crystal & symmetry & functional & theoretical electronic band gap [eV] \\
\hline
IrVO$_{4}$ & P2/c, monoclinic & HSE06 & 0.1 \\